| Formula | Space group | Case | experiment | Method | Remark | Result |
|---|---|---|---|---|---|---|
| SbPO$_{5}$ | P4/nmm | - | - | r2SCAN+D3(BJ)-ATM | doubtful: it includes the strain energy of another functional's geometry | heat of formation -1.9 eV/atom |
| TaPt2S3Se3 | P3m1 | -2.4% uniaxial strain along [1-100] | - | rVV10 | - | min. optical phonon freq. at Γ (imag. as negative) 21.26 cm⁻¹ |
| Ga$_{2}$SeTe$_{2}$ | Cm | - | - | PET-OMat-S (machine-learned potential) | - | volume per atom 31 Å3/atom |
| CuPt-ordered Ga2PAs | R3m | -0.5% biaxial strain in the (0001) plane | GaP0.5As0.5 (alloy, F-43m): electron mobility = 250 cm²/(V s) (single crystal, film, 1.5e+17 carriers per cm³, 300 K, epitaxial, n-type, Se, Te or Sn doped) | PBEsol on HSE06 bands+SOC | doubtful | electron drift mobility at 300 K, perpendicular to the strain plane 561.2 cm²/(V s); component of the hole mobility tensor normal to the strained plane at 300 K 174.1 cm²/(V s) |
| GaInB$_{3}$N$_{5}$ | Cm | - | - | DFT-r2SCAN | - | volume per atom 8 Å3/atom |
| D023 InPd$_{3}$ | - | +1% (100) biaxial strain | - | DFT-r2SCAN | - | E$_{strain}$ 1.791 meV atom⁻¹; half-trace of the in-plane stress tensor (compression negative) 1.717 GPa |
| Ga$_{3}$NiRu$_{2}$Zr$_{3}$ | P-62m | - | - | PET-OMat-S (machine-learned potential) | - | elastic modulus C$_{44}$ 73.60 GPa; Voigt-Reuss-Hill Poisson ratio ν$_{VRH}$ 0.328; speed of sound (longitudinal, polycrystalline) 5.147 km s⁻¹; S-wave velocity of the polycrystalline material 2.607 km s⁻¹; Debye temperature (elastic) 340.2 K |
| ScBa$_{2}$O$_{3}$F | P4/nmm | - | - | DFT-HSE06 | - | volumetric mass density 5.487 g/cm³; mean nearest-neighbor separation 2.288 Å; length of lattice vector a 4.133 Å; c lattice constant 13.70 Å; average nearest-neighbor distance at the 5-coordinate Sc site 2.068 Å |